DFT results

## MnFe2 (Fmmm), sheared by +3% between the [001] and [100] axes
GGA-PBE results
avg. NN distance rNN: 2.410 Å
shortest Fe–neighbor distance in the first coordination shell: 2.410 Å
longest Fe–neighbour distance in the first coordination sphere: 2.499 Å

## OsTeSe (Pmn2_1), fixed FeTeSe cell
GGA-PBEsol results
avg. NN distance rNN: 2.416 Å
⟨d⟩ from the Os site to its 6 NNs: 2.453 Å

## Sc4AlN5 (R-3m), sheared by +1.2% between the [11-20] and [1-100] axes
GGA-PBE results
avg. NN distance rNN: 2.200 Å
shortest N–neighbor distance in the first coordination shell: 2.121 Å
longest N–neighbour distance in the first coordination sphere: 2.247 Å

## TiCoSi (Pnma), fixed VCoSi cell
GGA-PBEsol results
avg. NN distance rNN: 2.310 Å
⟨d⟩ from the Ti site to its 15 NNs: 2.748 Å